DFT results

formula	case	theory	minimum Si-Mo internuclear distance [Å]	Bader charge on the silicon solute [e]	normal expansion relative to the clean grain boundary [Å]
Si at the symmetric Σ5 (210)[001] tilt GB in Mo (bcc)	sitting substitutionally on Mo positions, solute excess counted as 1.13 solute atoms per nm²	DFT (r2SCAN)	2.48	-0.65	-0.03